DFT results

Formula & Functional & Nearest-neighbor Ta distance at the saddle point of the minimum-barrier hop [Å] & zTS − z_top(clean) for the lowest-barrier hop [Å] & QTAIM (Bader) charge at the saddle point of the lowest-barrier hop [e] & abs(ms) of the adatom from Hirshfeld partitioning, saddle point of the lowest-barrier hop [Bohr magnetons] \\
\hline
In/Ta(100) (single adatom) & r2SCAN+rVV10 & 2.81 & 2.09 & -0.20 & 0.00 \\